Calculated properties

[B3LYP-D4/C-PCM with no outer waters] aqueous [WO3(C6H4NO2)(OH)]²⁻, distorted octahedral, singlet, ligand bound by 1 carboxyl O and 1 ring N; ligand, in any protonation state: picolinate: harmonic frequency of the highest-energy normal mode = 3830 cm⁻¹
[B3LYP-D4/C-PCM with no outer waters] aqueous [Zr(C9H6NO)(OH)(H2O)4]²⁺, distorted pentagonal bipyramidal, singlet, ligand bound by 1 phenolic O and 1 ring N; ligand, in any protonation state: 8-hydroxyquinolinate: harmonic frequency of the highest-energy normal mode = 3874 cm⁻¹